Calculated properties

r2SCAN+rVV10 predicts that KPbO<sub>3</sub> (space group Pm-3m) has a density of 6.37 g/cm^3, a decomposition energy (negative if stable) of 293 meV per atom, a crystal binding energy relative to isolated atoms of 3.46 eV atom⁻¹ and an electronic density of states at the Fermi level N(E<sub>F</sub>) of 0.57 per eV per atom.

r2SCAN predicts that the (102) surface of InAl3As4 (space group I-42m) has a γ<sub>surf</sub> of 0.78 J m⁻².

r2SCANh predicts that K2AgAuS2 (space group P21/c) has an enthalpy of formation of -0.87 eV atom⁻¹.

r2SCAN+U predicts that Ca<sub>2</sub>AgNi<sub>2</sub>V<sub>2</sub>O<sub>8</sub>(AsO<sub>4</sub>) (space group Ibca) has a compression modulus of 118 GPa.

r2SCAN gives sinoite (disilicon dinitride oxide) an enthalpy of formation of -1.85 eV atom⁻¹. In experiments on it, the formation enthalpy is -925 kJ/mol (sinoite, 298.15 K).

HSE06 predicts that Li<sub>2</sub>Ti<sub>3</sub>Pd<sub>2</sub>AuInAl<sub>2</sub> (space group Imm2) has a calculated E<sub>gap</sub> of 0.93 eV.

r2SCAN+U gives Fe<sub>4</sub>B<sub>6</sub>O<sub>13</sub> (space group I-42m) a volume per atom of 9.3 A^3/atom.

r2SCAN+DMFT at 600 K with U = 8 eV, paramagnetic gives RbOsO4 (space group I41/a) (u: 8.0, double counting: following, kelvin: 600) a largest long-lived local moment along one axis in paramagnetic DMFT of 0.65 μB.

r2SCAN+rVV10 predicts that Si<sub>8</sub>BC<sub>8</sub>P (space group P3m1) has a modulus of rigidity of 199 GPa and a Young's modulus of 459 GPa.

HSE06 gives BaAs<sub>2</sub>O<sub>6</sub> (space group P6<sub>3</sub>/mcm) an enthalpy of formation of -1.81 eV atom⁻¹.

r2SCAN gives Li<sub>2</sub>BiSbSe<sub>4</sub> (space group Imma) an EPC constant λ at a p-type doping level of 0.1 holes/atom (r2SCAN) of 2.07, an ω<sub>log</sub> (r2SCAN, 0.1 holes/atom) of 7.1 meV, a r2SCAN superconducting transition temperature from anisotropic theory with 0.1 holes per atom of 14.4 K and a SC transition temperature (r2SCAN, hole-doped, 0.1 h⁺/atom) of 14.2 K.

r2SCAN gives Li<sub>2</sub>Ti<sub>3</sub>O<sub>6</sub> (space group Fddd) a volume per atom of 9.4 A^3/atom.

r2SCAN0 gives Cs<sub>2</sub>RbBa<sub>2</sub>W<sub>2</sub>O<sub>8</sub>(AsO<sub>4</sub>) (space group P-1) a calculated E<sub>gap</sub> of 6.37 eV.

r2SCAN gives cadmium germanium phosphide chalcopyrite a modulus of rigidity of 39 GPa and a Young's modulus of 99 GPa.

r2SCAN predicts that Lu<sub>2</sub>MoO<sub>6</sub> (space group P2/c) has a modulus of rigidity of 80 GPa and a Young's modulus of 207 GPa.

r2SCAN gives MgZnAsI (space group R-3m) a modulus of rigidity of 13 GPa and a Young's modulus of 33 GPa.

HSE06 with independent particles, at long wavelengths gives Hf<sub>2</sub>IrCuGe<sub>2</sub> (space group I-42d) (wavelength: 193) a HSE06 independent-particle refractive index in the long-wavelength limit of 4.06 and a long-wavelength birefringence in the independent-particle approximation with HSE06 bands of 0.006.

anisotropic Eliashberg theory in r2SCAN gives YB (space group Cmcm) (spin-orbit: if heavy) a r2SCAN superconducting critical temperature from the anisotropic Eliashberg equations with any spin–orbit coupling (SOC) correction applied of 1.2 K.

r2SCAN, with independent particles predicts that Mo<sub>3</sub>O<sub>3</sub>N (space group P6<sub>3</sub>/m) has an extinction coefficient k of the film at 193 nm of 1.31 and a n<sub>film</sub>(193 nm) of 2.33.

r2SCAN+rVV10 predicts that Tl<sub>5</sub>SrTiVS<sub>8</sub> (space group P2<sub>1</sub>2<sub>1</sub>2) has a density of 5.77 g/cm^3, a decomposition energy (negative if stable) of 22 meV per atom and a crystal binding energy relative to isolated atoms of 4.04 eV atom⁻¹.

r2SCAN gives gallium vanadate (space group R3c) an enthalpy of formation of -2.31 eV atom⁻¹.

r2SCAN gives Mg<sub>2</sub>Rh<sub>3</sub>B<sub>2</sub> (space group Cmmm) an enthalpy of formation of -0.37 eV atom⁻¹.

r2SCAN predicts that the (101) face of Zr<sub>4</sub>S<sub>5</sub> (space group C2/m) has a γ<sub>surf</sub> of 0.71 J m⁻².

rev-vdW-DF2 predicts that InAs<sub>2</sub>Se<sub>2</sub> (space group R-3m) has a calculated E<sub>gap</sub> of 0.00 eV.

r2SCAN predicts that PdPt<sub>3</sub>Se<sub>4</sub> (space group P4<sub>2</sub>/m) has a total magnetic moment per atom of 0.00 μ_B/atom.

DD-r2SCANH with spin-orbit coupling predicts that Sc2Zr8Ir9AuSb10 (space group Cm) has an offset of the lowest direct gap above the band gap computed with DD-r²SCANH of 0.04 eV.

r2SCAN+rVV10 gives the (103) face of CuBe<sub>2</sub>AlTe<sub>4</sub> (space group I-4) a γ<sub>surf</sub> of 0.65 J m⁻².

r2SCAN predicts that Ag<sub>3</sub>CuI<sub>4</sub> (space group P-43m) has an ion-clamped dielectric constant (r²SCAN) of 5.03.

HSE06, on the structure from r2SCAN predicts that Sr<sub>3</sub>Zr<sub>2</sub>Ti(BO<sub>3</sub>)<sub>6</sub> (space group P-1) has an ε<sub>∞</sub> (HSE06) of 3.21.

r2SCAN predicts that Y2GeSe (space group R-3m) has an enthalpy of formation of -1.63 eV atom⁻¹.

r2SCAN gives BeAl<sub>2</sub>C<sub>2</sub> (space group I-42d) a total magnetic moment per atom of 0.00 μ_B/atom.

HSE06+D3 gives SrCu<sub>2</sub>O<sub>4</sub> (space group Fmmm) a total magnetic moment per atom of 0.00 μ_B/atom.